## In3Al3As4Sb2 in Cm, neutral O interstitial, 36-atom cell
HSE results
computed max. energy gap near EF: 0.675 eV
computed E_gap (HOMO-LUMO): 0.675 eV

## VSe2 (vanadium diselenide) in Cmce, free-standing 2D crystal, 4 layers
rVV10 results
net magnetic moment μ: 0.32 μB per atom